At the HSE06 on r2SCAN geometries level, the undissociated basal screw dislocation in InN (space group P63mc) (Burgers vector 1/3⟨11-20⟩, line along ⟨11-20⟩, core structure: glide set, reconstructed with a double period, dipole array with cores 17 Å apart) (remark: not checked against measurements) shows a dislocation line energy (core + elastic) of 1.076 eV/Å.